Computed values

O-adsorbed RhSi(010) surface in the MnP structure, 1 O atom per cell, 142 Å² surface cell / r2SCAN / average Si–O bond length between deposited atoms and the substrate 1.71 Å
H at an interstitial site in amorphous In-W oxide (In:W = 14:1 at. ratio), charge -1, as a hydroxyl whose O is bonded to In at 2.16 Å, In at 2.27 Å, In at 2.37 Å, with the next O 1.59 Å from H / r2SCAN (remark: a learned potential made the glass; this method's wavenumbers just missed their lab check) / harmonic O–H stretch wavenumber 2742 1/cm / O–H distance 1.014 Å / Bader charge of H 0.61 e
gas-phase dissociative ionization e⁻ + SiF(OMe)3 → SiF(OMe)2⁺ + OCH3 + 2 e⁻ / r²SCAN-D4//ωB97X-D3(BJ) (remark: not checked against measurements) / thermodynamic threshold energy at 0 K 11.99 eV
S vacancy near the a-Al$_{2}$O$_{3}$/monolayer-MoS$_{2}$ interface, 1.5 Å into the monolayer MoS2 from interface 2, at a site bonded to 3 Mo / HSE06+D3(BJ) (remark: one site in one model) / net spin moment, q = -2 2 Bohr magnetons / shortest Mo-Mo distance across the vacancy in charge state -2 3.16 Å / maximum Hirshfeld spin moment on a single atom (Mo), charge state -2 0.69 Bohr magnetons
α-Al2O3 in R-3c, interstitial N, charge +2, spin 1/2, about C1 symmetry, nucleus: Al with 6 O at 1.79 to 2.13 Å, 2.91 Å from the atom with the most spin / DD-PBE0 on HSE06 geometries (remark: a lower, rearranged state exists) / ²⁷Al C$_{Q}$ 7.62 MHz / N↑ − N↓ in the atom's Voronoi cell 0.006 electrons
hydroxylated m-ZrO$_{2}$($\bar{1}$11) with 4.5 × 10¹⁴ bridging OH/cm², bis(ethylcyclopentadienyl)ruthenium adsorbed on a full inhibitor layer of (dimethylamino)trimethylsilane (bound by SiMe3(NMe2) + H* → SiC3H9* + C2H7N; 3.0 per nm²), 1.33 nm² cell, gas at 10 Pa / transition-state theory on rev-vdW-DF2//r²SCAN+rVV10 (remark: not checked against measurements; with estimated vibrations) / lg θ$_{eq}$ for molecular adsorption at 250 °C, with no reactions considered -10.3
cubic Sc2O3 in Ia-3, S on O's site / HSE06 (remark: an unsure finite-size correction; the host's gap may be too narrow) / transition level ε(+6/+4) measured from the VBM 0.98 eV / transition level ε(+6/+4) measured down from the CBM 4.74 eV
formation of P(O)(OH)$_{2}$(OMo(O)$_{2}$(OH)) and Mo(O)$_{2}$(OH)$_{2}$ from H$_{3}$PO$_{4}$ and Mo(O)$_{2}$(OH)(OMo(O)$_{2}$(OH)) in water, undissociated molecules at 1 mol/L in pure water, no explicit solvent / LC-ωPBE-D3(BJ)/SMD//B3LYP-D4 (remark: checked against only a few measurements) / Gibbs free energy of reaction at 25 °C 11.1 kJ/mol
cubic Al in Fm$\bar{3}$m, Pd_Al at the (111) CTB, relative to its site in the bulk / RPBE on rescaled r²SCAN geometries (VASP) (remark: not checked against measurements) / E$_{site}$ at d = 0.0 Å from the fault center (hexagonal layer) 0.016 eV / relative energy of the site with local cubic stacking at a distance of 2.3 Å from the middle of the fault 0.075 eV / relative energy of the site with local cubic stacking at a distance of 4.6 Å from the middle of the fault -0.020 eV
dissociation C$_{9}$H$_{7}$NO ⇌ C$_{9}$H$_{6}$NO⁻ + H⁺ in water, ligand, in any protonation state: 8-hydroxyquinolinate / ωB97M-V/C-PCM//B3LYP-D4 with no outer waters and a literature proton hydration energy (remark: the same calculation in ωB97M-V/SMD missed its lab check) / pK_a at 25 °C 16.6
ion-pair production in the gas phase (e + GaFCl → GaCl⁺ + F⁻ + e) / r²SCAN-D4//ωB97X-D3(BJ) (remark: not checked against measurements) / thermodynamic threshold energy at 0 K 9.82 eV
rearranged form of bare β-Ga2O3(010), after replacing 5.1 O per nm² by S, reaction O(surface) + H2S(g) → S(surface) + H2O(g), 1.37 nm² cell / HSE06//r²SCAN+rVV10 (remark: not checked against measurements) / mean differential reaction energy over the range from zero to this coverage -1.00 eV / mean differential reaction energy over the coverage step from 2.9 per nm² to this coverage -0.61 eV
Ge(001)-(2×1):H surface, apart from the reacting sites, reaction BH3(g) → BH2* + H* (dissociative adsorption) at the two atoms of one dimer (bare Ge and bare Ge), 2.56 nm² cell / rev-vdW-DF2//r²SCAN+rVV10 (remark: not checked against measurements; other bonds change too) / energy of reaction, from isolated reactants to product -1.44 eV
Al/F co-substituted polar orthorhombic Hf$_{0.5}$Zr$_{0.5}$O$_{2}$, Al at 3.12% of the cation sublattice and F at 1.56% of the anion sublattice, stress-free, one quasi-random Zr16Hf15AlO63F cell, uniform polarization reversal with the polar and spacer layers swapping roles / r²SCAN+rVV10 / average anion displacement relative to the cations 0.533 Å / effective anion charge averaged over the switching path -1.94 e
the reaction SiBrCH3* → CH3* + SiBr* on Si-terminated TiSi(210) (axes b < c < a) / harmonic transition-state theory on optB88-vdW//rev-vdW-DF2 (remark: the same calculation in rev-vdW-DF2 missed its lab check on barriers) / log10 of the forward rate coefficient in s⁻¹ at 200 °C 0.9 / log10 of the forward rate coefficient in s⁻¹ at 300 °C 3.1 / log10 of the forward rate coefficient in s⁻¹ at 400 °C 4.6 / log10 of the reverse rate coefficient in s⁻¹ per surface site at 300 °C, for unit coverages of the reacting species 9.5
restructured pre-fluorinated w-ZnO(10$\bar{1}$0) carrying F, after O-to-F exchange of 2.2 O nm⁻² at 2 F per O removed, 1.34 nm² cell / r²SCAN+rVV10 (remark: a rebuilt layer, which a real surface needn't reach; from a provisional projection) / average ICOHP of intact back bonds to F and O before modification, for surface Zn that bonds to 1 added F -1.88 eV / average ICOHP of intact back bonds to F and O after modification, for surface Zn bonded to 1 added F -1.79 eV
gaseous Zr(NMe2)2(OH)2, name: bis(dimethylamido)dihydroxozirconium / B2GP-PLYP-D3(BJ)//ωB97X-D3(BJ) (remark: not checked against measurements; the ion is at best metastable) / electron affinity (adiabatic) -0.56 eV / E(neutral) − E(anion) at the anion's equilibrium geometry 0.50 eV
wurtzite AlN with Zn on 8.33% of the cation sites and Zr on 8.33% of the cation sites, (0001) film at +3% biaxial strain, one quasi-random Al40Zn4Zr4N48 cell / PBEsol (remark: not checked against measurements) / longitudinal acoustic velocity along c (open circuit) 8.65 km/s
loss of one H atom from adsorbed CH$_{3}$C to the Rh(211) surface, leaving CH$_{2}$C* and H* / RPBE//rev-vdW-DF2 / activation energy from the adsorbed reactant 0.81 eV
CuAu-I ordered In$_{0.5}$Ga$_{0.5}$As in P$\bar{4}$m2, Si–H complex (Si$_{Ga}$–H$_{i}$), an ordered alloy, in its lowest form at each charge / HSE06 (remark: not checked against measurements) / defect relaxation volume for q = 0 -1.0 Å^3 / dE_f/dε for biaxial strain in the (001) plane, tension positive, q = 0 1 meV/% / min. dE_f/dε over orientations (uniaxial stress ∥ [100], tetragonal cell, tensile ε > 0, q = 0) -3 meV/% / max ∂E$_{form}$/∂ε for uniaxial stress along tetragonal [100], tension positive, maximum taken over orientations, charge state q = 0 4 meV/%
Si(100)-(2×1) with the dangling bond of every dimer atom saturated by one F, surface F atom (bonded to Al of the adsorbate; 0.7 Å below the adsorbate-free surface's top heavy atom) beside reacted AlCl3 (split into AlCl2F (with F from the slab, on F) and Cl (on Si)), coverage 0.85 per nm² / HSE06 ΔSCF on r²SCAN+rVV10 geometries (remark: its lab check passed, but had no case like this; other products may be lower) / F 1s XPS peak position on a binding-energy scale zeroed at the adsorbate-free surface's vacuum level and calibrated with one measured line 691.06 eV
gas-phase reaction [BMe2(OMe)]2 → 2 BMe2(OMe) / ωB97M-V//PBE0-D3(BJ) (remark: not checked against measurements) / dissociation enthalpy at 298 K 25.3 kJ/mol / G(products) − G(reactants) at 298 K and 1 bar -43 kJ/mol / G(products) − G(reactants) at 500 K and 1 bar -87 kJ/mol / G(products) − G(reactants) at 700 K and 1 bar -128 kJ/mol
gas-phase dissociation NEtMe2⁺ → NMe2 + C2H5⁺, parent molecule: ethyldimethylamine / ωB97M-V//ωB97X-D3(BJ) (remark: not checked against measurements) / reaction energy for dissociation at 0 K 3.65 eV
SiH$_{2}$N(CH$_{3}$)$_{2}$* fragmentation step giving N(CH$_{3}$)$_{2}$* + SiH$_{2}$* on an Mo(321) slab / r²SCAN+rVV10//rev-vdW-DF2 (remark: not checked against measurements) / reaction energy for separately adsorbed reactants and products -0.83 eV